When (Si2O)≡Si• + Br near the interface of HfO2/SiO2 on Si(001) (0.5 Å from the bottom SiO2/Si(001) interface (interface 4), on the Si side) is calculated with r²SCAN (remark: one site in one model; shallow levels aren't counted; a lower structure may be missing; its depth differs with its charge), the defect charge stable across the Si bandgap is 0.00 e.

We ran HSE06 on Ti on Si's site near the interface of SiO2 on Si(001) (model 3) (4-coordinated site (all O) in amorphous SiO2, 1.6 Å away from interface 2) (remark: one site in one model; shallow levels aren't counted) and found that its defect charge stable across the Si bandgap is 0.00 e.

When B on Si's site near the interface of Si3N4 on Si(001) (9.3 Å into the Si from interface 1) is calculated with TASK (remark: one site in one model; shallow levels aren't counted), the defect charge stable across the Si bandgap is -1 e.

When an O vacancy with added H near the interface of Hf0.5Zr0.5O2/SiO2 on Si(001) (0.1 Å into the amorphous SiO2 from interface 2, the first interface of SiO2 with Hf0.5Zr0.5O2) is calculated with r²SCAN (remark: one site in one model; shallow levels aren't counted), the defect charge stable across the Si bandgap is 1 e.